First-principles data

Q: What does DFT-PBEsol give for Sc_Y^{×} (site 1 of 2) in Y3Sc2InN6 (space group P-3m1) (relative to the pure elements, supercell of 36 atoms)?
A: The E_form is -0.28 eV.